compound & space group & case & theory & remark & ¹⁸¹Ta hyperfine matrix eigenvalue with the smallest absolute value [MHz] & intermediate-magnitude principal value of the ¹⁸¹Ta hyperfine coupling tensor [MHz] & largest-magnitude principal value of A(¹⁸¹Ta) [MHz] \\
\hline
zinc-blende gallium(III) arsenide & F-43m & Ta dopant on a Ga site, charge 0, spin 1, about Td symmetry, nucleus: Ta with 4 As at 2.52 Å, part of the defect and with the most spin & HSE06 & transition-metal guests' couplings missed their lab check; much of the isotropic part may be the PAW potential's error; the PAW potential made test molecules' isotropic parts too large; the orbital term is left out, and may be large; the isotropic part lacks core polarization; in a test radical the isotropic part was over 25% off the all-electron value & -132 & -132 & -132 \\
monoclinic hafnium dioxide & - & complex formed by a N dopant on an O site and a Ta dopant on a Hf site, charge +1, spin 1/2, on the O site with 3 Hf at a mean 2.08 Å, about C1 symmetry, nucleus: Ta with 6 O at 1.94 to 2.17 Å and 1 N at 2.02 Å, part of the defect, 2.02 Å from the atom with the most spin & HSE06 & transition-metal guests' couplings missed their lab check; this charge is never the stable one; the PAW potential made test molecules' isotropic parts too large; the isotropic part lacks core polarization; in a test radical the isotropic part was over 25% off the all-electron value & -69.1 & -73.2 & -81.3 \\